According to GGA-PBEsol, In₂PAs in No. 115 has a lattice constant a of 4.233 Å, a lattice constant c of 11.94 Å, a density of 5.210 g/cm³ and a mean distance to the nearest neighbour of 2.582 Å.

According to GGA-PBEsol, PbSn₂Se₃ in No. 164 (-1.5% uniaxial deformation along [0001]) has an energy relative to the unstrained cell of 0.912 meV/atom and a uniaxial stress, positive in tension of -0.700 GPa.

At the r2SCAN meta-GGA level, A15 V₃Pb shows a density of 9.617 g/cm³, a mean distance to the nearest neighbour of 2.569 Å, a lattice constant a of 4.991 Å and a mean distance from the Pb site to its 12 nearest neighbours of 2.790 Å. As measured, V3Pb (Pm-3n) has a = 4.937 Å (A15).

According to GGA-PBE, AuIn₃ in No. 194 (remark: doubtful: it includes the strain energy of another functional's geometry) has an energy relative to the C2/m structure of 48.13 meV/atom.